BNbS (R-3m) was studied in r²SCAN+rVV10, where its ε2^inter(3 eV) equals 12 and its ε2^inter(5 eV) equals 14.

Within r2SCAN meta-GGA, Ag5Ca4Pd2 (P2/m) is found to have an ε2^inter(3 eV) of 5.6 and an ε2^inter(5 eV) of 3.5.

Within r2SCAN meta-GGA, MnNi2Y (R-3m) is found to have an ε2^inter(0.5 eV) of 70, an ε2^inter(0.75 eV) of 44, an ε2^inter(1 eV) of 33, an ε2^inter(1.25 eV) of 29, an ε2^inter(1.5 eV) of 26 and an ε2^inter(2 eV) of 21.

Within r²SCAN+rVV10, Br5C2La4 (Immm) is found to have an ε2^inter(3 eV) of 3.3 and an ε2^inter(5 eV) of 2.6.

BiZr2 (C2/m) was studied in r2SCAN meta-GGA, where its ε2^inter(0.5 eV) equals 30, its ε2^inter(0.75 eV) equals 22, its ε2^inter(1 eV) equals 22, its ε2^inter(1.25 eV) equals 25, its ε2^inter(1.5 eV) equals 27 and its ε2^inter(2 eV) equals 23.

Within r2SCAN meta-GGA, FePdSi (P4/nmm) is found to have an ε2^inter(0.5 eV) of 52, an ε2^inter(0.75 eV) of 53, an ε2^inter(1 eV) of 36, an ε2^inter(1.25 eV) of 30, an ε2^inter(1.5 eV) of 24 and an ε2^inter(2 eV) of 17.

IrSi2Sr2 (C2/m) was studied in r2SCAN meta-GGA, where its ε2^inter(0.5 eV) equals 20, its ε2^inter(0.75 eV) equals 15, its ε2^inter(1 eV) equals 15, its ε2^inter(1.25 eV) equals 16, its ε2^inter(1.5 eV) equals 16 and its ε2^inter(2 eV) equals 12.

Within r2SCAN meta-GGA, Bi2Pd8Te (C2/m) is found to have an ε2^inter(3 eV) of 12 and an ε2^inter(5 eV) of 6.2.

Within r2SCAN meta-GGA, AuBa2Pt3Zn4 (P-4m2) is found to have an ε2^inter(3 eV) of 9.3 and an ε2^inter(5 eV) of 4.5.

BiPd2Zr2 (P4/mbm) was studied in r2SCAN meta-GGA, where its ε2^inter(0.5 eV) equals 34, its ε2^inter(0.75 eV) equals 38, its ε2^inter(1 eV) equals 53, its ε2^inter(1.25 eV) equals 36, its ε2^inter(1.5 eV) equals 31 and its ε2^inter(2 eV) equals 25.

Within r2SCAN meta-GGA, AuGaSnZr (Pmmm) is found to have an ε2^inter(3 eV) of 17 and an ε2^inter(5 eV) of 10.

La12Ni6Sb (Im-3) was studied in r2SCAN meta-GGA, where its ε2^inter(0.5 eV) equals 79, its ε2^inter(0.75 eV) equals 55, its ε2^inter(1 eV) equals 42, its ε2^inter(1.25 eV) equals 33, its ε2^inter(1.5 eV) equals 24 and its ε2^inter(2 eV) equals 16.

Within r²SCAN+rVV10, In4LaS8Sn (R3m) is found to have an ε2^inter(0.5 eV) of 0.02, an ε2^inter(0.75 eV) of 0.80, an ε2^inter(1 eV) of 3.0, an ε2^inter(1.25 eV) of 0.89, an ε2^inter(1.5 eV) of 0.63 and an ε2^inter(2 eV) of 3.3.

Within r2SCAN meta-GGA, AgAl5Zn6 (C2/m) is found to have an ε2^inter(3 eV) of 12 and an ε2^inter(5 eV) of 1.9.

Within r2SCAN meta-GGA, Ni6ScSi6 (P6/mmm) is found to have an ε2^inter(3 eV) of 15 and an ε2^inter(5 eV) of 14.

Within r²SCAN+rVV10, AsGeSbSr2 (P2_1/m) is found to have an ε2^inter(0.5 eV) of 6.9, an ε2^inter(0.75 eV) of 4.8, an ε2^inter(1 eV) of 11, an ε2^inter(1.25 eV) of 4.9, an ε2^inter(1.5 eV) of 5.9 and an ε2^inter(2 eV) of 7.5.

Within r2SCAN meta-GGA, Mg2Pt3Al9 (Cmcm) is found to have an ε2^inter(0.5 eV) of 51, an ε2^inter(0.75 eV) of 36, an ε2^inter(1 eV) of 33, an ε2^inter(1.25 eV) of 29, an ε2^inter(1.5 eV) of 31 and an ε2^inter(2 eV) of 31.

Within r2SCAN meta-GGA, Cu2PSe3 (Imm2) is found to have an ε2^inter(3 eV) of 9.0 and an ε2^inter(5 eV) of 5.3.

Fe2PtTi (P4/mmm) was studied in r2SCAN meta-GGA, where its ε2^inter(0.5 eV) equals 31, its ε2^inter(0.75 eV) equals 28, its ε2^inter(1 eV) equals 26, its ε2^inter(1.25 eV) equals 25, its ε2^inter(1.5 eV) equals 31 and its ε2^inter(2 eV) equals 38.

Within r2SCAN meta-GGA, CaMgTl2 (Fm-3m) is found to have an ε2^inter(0.5 eV) of 177, an ε2^inter(0.75 eV) of 48, an ε2^inter(1 eV) of 23, an ε2^inter(1.25 eV) of 13, an ε2^inter(1.5 eV) of 10 and an ε2^inter(2 eV) of 4.3.

Within r2SCAN meta-GGA, Ca2IrCu (P4/mmm) is found to have an ε2^inter(3 eV) of 5.3 and an ε2^inter(5 eV) of 5.3.

AcH2Pt (R-3m) was studied in r2SCAN meta-GGA, where its ε2^inter(0.5 eV) equals 9.6, its ε2^inter(0.75 eV) equals 12, its ε2^inter(1 eV) equals 11, its ε2^inter(1.25 eV) equals 10, its ε2^inter(1.5 eV) equals 8.3 and its ε2^inter(2 eV) equals 3.5.

Au5Y3 (P-62m) was studied in r2SCAN meta-GGA, where its ε2^inter(0.5 eV) equals 118, its ε2^inter(0.75 eV) equals 51, its ε2^inter(1 eV) equals 42, its ε2^inter(1.25 eV) equals 24, its ε2^inter(1.5 eV) equals 14 and its ε2^inter(2 eV) equals 8.8.

Within r2SCAN meta-GGA, TaVW2 (F-43m) is found to have an ε2^inter(0.5 eV) of 42, an ε2^inter(0.75 eV) of 18, an ε2^inter(1 eV) of 19, an ε2^inter(1.25 eV) of 22, an ε2^inter(1.5 eV) of 25 and an ε2^inter(2 eV) of 21.